Simulation summary

A Zn atom (bonded to 4 O; 3.12 Å from the defect) at an O vacancy (charge 0; the missing O was bonded to 1 Ga and 3 Zn; nearest metals Ga at 1.6 Å, Zn at 1.8 Å, Zn at 1.8 Å, Zn at 3.1 Å and Ga at 3.4 Å) in non-crystalline InGaZnO4 formed by cooling at 3 kelvin per picosecond was studied in HSE06 on r²SCAN geometries (remark: such values missed their lab check; a learned potential made the glass), where its ⁶⁷Zn quadrupole coupling constant (C_Q) equals -28.7 MHz.